Computed values

[LAK on r²SCAN geometries] amorphous InGaZnO₄ quenched at 270 K/ps, Zn atom (bonded to 5 O; 3.71 Å from the defect) at an O vacancy (charge +2; the missing O was bonded to 1 In, 1 Ga and 1 Zn; nearest metals Ga at 1.7 Å, Zn at 2.4 Å, In at 2.9 Å, Zn at 3.1 Å and In at 3.6 Å) (remark: such values missed their lab check; a learned potential made the glass; the structure isn't a minimum in HSE06): zinc-67 quadrupolar coupling C_Q = 7.7 MHz